First-principles data

According to PET-OMAD-S (machine-learned potential), neutral C in an interstitial position in LaRhPdSbAs (space group P4/nmm) (30-atom cell, from the pure elements) has an energy of formation of 2.76 eV.
According to hybrid DFT (HSE06), Ba$_{5}$SrS$_{5}$O (space group Cm) (remark: doubtful) has an electron band mass of 0.49 mₑ.
At the DFT (r2SCAN) level, Mg3AuZn8 (space group R3m) shows a density of electronic states g(E) within roughly 0.4 eV on either side of the Fermi level of 0.234 states/eV per atom.
According to DFT (PBEsol), an As substitutional on Ta in TaTe$_{4}$ (space group C2/c) (1 in 6) has a length of lattice vector a of 9.202 Å, a unit cell dimension b of 9.233 Å, a c of 6.858 Å, a mean distance between the dopant and its 8 nearest neighbours of 3.047 Å and a relative variation of the volume per atom of 1.229 %.